First-principles data

crystal	space group	case	theory	remark	result
F6K2NaZn (110) surface	Fm-3m, #225	8.8 Å thin film	HSE	doubtful: it includes the strain energy of another functional's geometry	surface energy 0.37 J m⁻²
Ag2IrY3 (10-10) surface	P-3m1, #164	17.1 Å thin film	vdW-DF3-opt2	-	WF 3.58 eV
CaH4KRb	I4mm, #107	neutral Ca vacancy, simulation box of 35 atoms	HSE	-	computed largest eigenvalue gap in the neighborhood of the Fermi level 1.808 eV; computed HOMO-LUMO energy gap ΔE_HL 0.396 eV; total magnetization of the cell 2 μ_B; maximum local spin moment 0.315 μ_B
Ag6Al6La	C2/m, #12	neutral interstitial B atom, 26 atoms per supercell, pure elements as reference	PET-OMAD-S (machine-learned potential)	-	formation energy 1.61 eV
CdHg4SeTe4 (010) surface	Imm2, #44	6.8 Å thin film	TM	doubtful: it includes the strain energy of another functional's geometry	surface energy 0.21 J m⁻²
Cu5Pd7 (100) surface	C2/m, #12	7.2 Å thin film	r²SCAN	doubtful: the cells may differ in a second way, such as a distortion that only some of them made, so their differences needn't come from the stated change	WF 4.97 eV
Al3Hf2Ti	P6_3/mmc, #194	-	r²SCAN	-	mean atomic volume 17.9 Å³ per atom
GaY3Zn2 (110) surface	P4/mmm, #123	9.9 Å thin film	TASK	-	WF 3.27 eV
Ra2AsI	R-3m	(11-20) surface, 4.9 Å film	HISS	-	computed lowest direct bandgap 1.660 eV
AlMn3V2	P4/mmm, #123	-	WC	doubtful	computed VBM–CBM gap 0.00 eV
PtSeTe (010) surface	C2/m, #12	4.0 Å thin film	HSE	doubtful: it includes the strain energy of another functional's geometry	surface energy 0.53 J m⁻²
AgIn5La	P4/mmm, #123	neutral In vacancy (11-fold site), simulation box of 28 atoms	r2SCAN+SOC	-	near-Fermi-level density of states (DOS, window half-width ≈ 0.4 eV) 0.434 states/eV per atom
GaTiZnZr	F222, #22	-	PET-MAD-S 1.6 (machine-learned potential)	-	mean atomic volume 16.9 Å³ per atom
Nb2S8SnZr	P2/m, #10	neutral Sn antisite on the Nb site (site 2 of 2), 24 atoms per supercell, pure elements as reference	PET-OMAD-S (machine-learned potential)	doubtful: it includes the strain energy of another functional's geometry	formation energy 1.90 eV
Ag6AuPd	P-6m2, #187	neutral Au antisite on the Ag site (site 1 of 2), simulation box of 24 atoms	r2SCAN+SOC	-	near-Fermi-level density of states (DOS, window half-width ≈ 0.4 eV) 0.272 states/eV per atom
HfNb2Sn	P21/m	(100) surface, 12.7 Å film	GGA-PBEsol	-	near-Fermi-level density of states (DOS, window half-width ≈ 0.2 eV) 0.958 states/eV per atom
Nb5S2 (110) surface	I4/mmm, #139	4.7 Å thin film	r2SCAN+rVV10	-	computed VBM–CBM gap 0.00 eV
Ge5Nb4Pt5	C2, #5	-	DD-r2SCANH	-	computed largest eigenvalue gap in the neighborhood of the Fermi level 1.174 eV; computed HOMO-LUMO energy gap ΔE_HL 1.174 eV
CoGeTe	Pbca, #61	neutral Co vacancy, simulation box of 24 atoms	PBEsol+DMFT	-	largest local d moment surviving at long times in the paramagnet 0.082 μ_B; instantaneous d-shell moment (maximum over sites) 1.282 μ_B
AlGa3SeTe5 (010) surface	Cm, #8	8.3 Å thin film	GAM	-	IP 5.17 eV
HfN6V2Zr3	P-1, #2	neutral N interstitial, 24 atoms per supercell, pure elements as reference	HSE	doubtful: it includes the strain energy of another functional's geometry	formation energy 3.42 eV
SbScSeTe2	C2/m, #12	two-dimensional structure, 1L	HSE06+D3	-	computed VBM–CBM gap 1.64 eV
TiCoPtAl	R3m	-	HISS	-	computed largest eigenvalue gap in the neighborhood of the Fermi level 0.620 eV; computed HOMO-LUMO energy gap ΔE_HL 0.620 eV; maximum local spin moment 1.866 μ_B
AlPtY4Zn2 (11-20) surface	R-3m, #166	7.5 Å thin film	LDA	doubtful: it includes the strain energy of another functional's geometry	surface energy 1.42 J m⁻²
Hf2CrN3	Immm	(001) surface, 9.2 Å film	HSE	-	WF 3.71 eV
AlCa2LaN	P2/m, #10	Al-site Zn, 1 of 6 replaced	GGA-PBEsol	-	near-Fermi-level density of states (DOS, window half-width ≈ 0.4 eV) 0.765 states/eV per atom
MoReS4	Pm, #6	two-dimensional structure, 2-layer stack	r2SCAN+D3(BJ)-ATM	-	electron affinity χ 4.51 eV
niobium gallium carbide MAX phase	P6_3/mmc, #194	Ga-site Mg, 1 of 8 replaced	N12	doubtful: it includes the strain energy of another functional's geometry	ΔE_sub 1.25 eV
FeNiSn2V2 (110) surface	I-42d, #122	6.1 Å thin film	GGA-PBEsol	doubtful	net spin moment 0.23 μB/atom
CoInNi2Sb (11-20) surface	P-6m2, #187	8.2 Å thin film	r2SCAN+rVV10	-	WF 4.57 eV
GaNi2Ti2 (100) surface	P4/mbm, #127	10.0 Å thin film	LDA	doubtful: it includes the strain energy of another functional's geometry	surface energy 2.62 J m⁻²
Zr6Mn7	R-3m	-	GGA-PBEsol	-	ΔH_f -0.14 eV atom⁻¹